First-principles data

compound	space group	system	method	remark	result
rhombohedral As3Se4	R-3m	ultrathin sheet, 1 ML	r2SCAN+D3(BJ)	-	cleavage energy 0.35 J/m2
orthorhombic MgRuIn2	Cmcm	-	SevenNet-0 (machine-learned potential)	without LO-TO splitting	highest-frequency Γ mode without LO–TO splitting 191 cm^-1
tetragonal ZrPt12In3	P4/mmm	cadmium-on-indium substitution (site 2 of 2), 1/6 substitution	SOGGA	-	average DOS within approximately ±0.4 eV of the Fermi level 0.595 states/eV per atom
HfTiNi2Cu2Ga2	P-4m2	neutral Ga-on-Ti antisite, 32-atom cell, from the pure elements	HSE06 hybrid DFT	doubtful: it includes the strain energy of another functional's geometry	formation energy E_f 1.43 eV
La5YIn6	C2/m	neutral La vacancy (site 1 of 3), 24-atom cell, from the pure elements	optPBE-vdW	doubtful: it includes the strain energy of another functional's geometry	formation energy E_f 1.76 eV
Y3Sb	P1	neutral H interstitial, 32-atom cell	MVS	-	average DOS within approximately ±0.4 eV of the Fermi level 1.059 states/eV per atom
tetragonal LuAlHF5	I4mm	-	PBEsol+D3(BJ)	-	average volume per atom 14.9 Å³ per atom
ScZr3Cu4	P4/mmm	(110) surface, 11.3 Å film	r2SCAN meta-GGA	-	average DOS within approximately ±0.2 eV of the Fermi level 1.135 states/eV per atom
monoclinic Ca5MgTe6	C2/m	-	DFT (PBEsol)	doubtful	electron band mass 0.35 m_0
Ga2SbP	Pmc21	-	vdW-DF2	-	theoretical band-gap energy 0.00 eV
tetragonal Mg2Ir5CoB2	P4/mbm	-	N12	-	average DOS within approximately ±0.4 eV of the Fermi level 0.610 states/eV per atom; spin polarization near the Fermi level -29.54 %; largest atomic spin magnetic moment 1.689 Bohr magnetons
rhombohedral La8As4PSe3	R-3m	yttrium-on-lanthanum substitution (next to 3 As and 3 Se), 1/16 substitution	r2SCAN meta-GGA	-	a-axis lattice constant 8.667 angstrom; c lattice constant 21.20 angstrom; mean dopant–neighbour distance over the 6 closest atoms 2.980 angstrom; per-atom volume change ΔV/V_0 -1.031 %
monoclinic MgCd2Te3	Cc	gallium-on-cadmium substitution (site 2 of 2), 1/12 substitution	AM05	-	theoretical width of the largest electronic gap close to E_F 1.030 eV; theoretical ε(lowest unoccupied) − ε(highest occupied) 0.000 eV
L12 Ni3Sn	Pm-3m	-	MS-PBEl	-	average DOS within approximately ±0.4 eV of the Fermi level 0.733 states/eV per atom
tetragonal ZrTa3C4	I4/mmm	neutral zirconium-on-tantalum antisite defect (site 2 of 2), calculated in a cell of 40 atoms	rVV10	-	average DOS within approximately ±0.4 eV of the Fermi level 0.291 states/eV per atom
rhombohedral V3CrSe8	R-3m	phosphorus-on-selenium substitution (next to 1 Cr and 2 V), 1/16 substitution	HISS	-	total magnetization of the cell 12.48 Bohr magnetons; largest atomic spin magnetic moment 3.065 Bohr magnetons